At the r²SCAN level, the Hf-Ti-Ga compound HfTiGa2 (space group P4/mmm) shows a lattice parameter a of 4.088 Å and a cell length c of 4.020 Å.